Calculated properties

crystal; symmetry; functional; K0 [GPa]
La₄As₂PSe; P2/m; r2SCAN+rVV10; 75
Ba2CrO3F; P4/nmm; r2SCAN+U; 95